Computed values

Formula	Space group	Method	Remark	Energy of formation [eV/atom]
ordered RhCd₀.₅Zn₁.₅	Cmmm	SevenNet-l3i5 (machine-learned potential)	doubtful: it relaxed to a cell whose proportions differ from the given one's by over 8%	-0.32
PtPN	P2₁3	MACE-MPA-0 (machine-learned potential)	-	-0.09